Computed values

Q: What does r²SCAN+rVV10 on rescaled r²SCAN geometries give for phosphorus in an interstitial position (P_i) in hafnium nitride (HfN) (Fm-3m, #225) (P pushes one N aside and takes its lattice position, P2 atmosphere at 1 bar, barring compound formation) (remark: not checked against measurements; the small cell strains the interstitial, raising its energy)?
A: The log10 of the solubility in P atoms per host atom (100 °C) is -74.9, the log10 of the solubility in P atoms per host atom (400 °C) is -43.6 and the log10 of the solubility in P atoms per host atom (800 °C) is -29.0.

Q: What does r²SCAN+rVV10 on rescaled r²SCAN geometries give for interstitial P in ZrSi2 (Cmcm) (P takes a site of Si and pushes that atom out, under 1 bar of P2, if no compound forms) (remark: not checked against measurements)?
A: The log10 of the solubility in P atoms per host atom (100 °C) is -30.0, the log10 of the solubility in P atoms per host atom (400 °C) is -18.6 and the log10 of the solubility in P atoms per host atom (800 °C) is -13.2.